Computed values

Q: What does r2SCAN+rVV10 give for Ba7SrPd3 in Cm?
A: The Ba 5p orbital occupancy per atom is 6.0, the Ba 5p-band center vs. EF (occupied states) is -14.43 eV, the Pd 4d orbital occupancy per atom is 9.7 and the Pd 4d-band center vs. EF (occupied states) is -3.08 eV.